First-principles data

| compound | case | method | remark | thermochemical threshold energy at 0 K [eV] |
|---|---|---|---|---|
| gas-phase dissociative electron attachment e⁻ + InCl2(OPh) → InCl(OPh)⁻ + Cl | - | r²SCAN-D4//ωB97X-D3(BJ) | not checked against measurements | 0.29 |
| polar dissociation of an isolated HfOF molecule to HfO⁺ and F⁻ by electron impact | - | CCSD(T)//ωB97X-D3(BJ) | not checked against measurements | 10.22 |
| O atom loss on electron ionization of gaseous CrO₂H₂ leaving a rearranged Cr(O)H₂⁺ cation and 2 free electrons | - | ωB97M-V//ωB97X-D3(BJ) | not checked against measurements; unsure, as CCSD(T) disagrees; the double hybrid and the other functionals disagree | 12.44 |
| the gas-phase ion-pair formation e⁻ + TaF5(NHMe2) → TaF5⁻ + HNMe2⁺ + e⁻ | - | B2GP-PLYP-D3(BJ)//ωB97X-D3(BJ) | not checked against measurements | 8.67 |
| gas-phase dissociative electron attachment e⁻ + Sb(iPr)Cl2 → SbCl2 + iPr⁻ | - | CCSD(T)//ωB97X-D3(BJ) | not checked against measurements | 2.56 |
| EI fragmentation SnH₂(NH₂)₂ + e⁻ → [NH₂]⁺ + SnH₂(NH₂) + 2e⁻ (gas phase) | - | r²SCAN-D4//ωB97X-D3(BJ) | not checked against measurements | 13.94 |
| gas-phase dissociative electron attachment e⁻ + TMDSO → CH3SiHOSiH(CH3)2⁻ + CH3 | parent molecule: 1,1,3,3-tetramethyldisiloxane | B2GP-PLYP-D3(BJ)//ωB97X-D3(BJ) | not checked against measurements | 2.83 |
| polar dissociation of an isolated NbCl₅(AsH₃) molecule to NbCl₄(AsH₃)⁺ and Cl⁻ by electron impact | - | ωB97M-V//ωB97X-D3(BJ) | not checked against measurements | 6.79 |